Computed values

formula & space group & system & method & remark & top zone-centre optical mode [cm^-1] \\
\hline
rhombohedral HgHfN$_{2}$ & R$\bar{3}$m & - & DFT-PBEsol & without LO-TO splitting & 748 \\
orthorhombic MgMoO$_{4}$ & Cmcm & - & rVV10 & without LO-TO splitting & 925 \\
rhombohedral Cd$_{4}$Hg$_{3}$S$_{6}$Se & R3m & pressure: 4 GPa & DFT-r2SCAN & without LO-TO splitting & 316 \\
tetragonal LaPd$_{4}$In$_{2}$ & I4/mmm & - & PET-MAD-S 1.6 (machine-learned potential) & without LO-TO splitting & 216 \\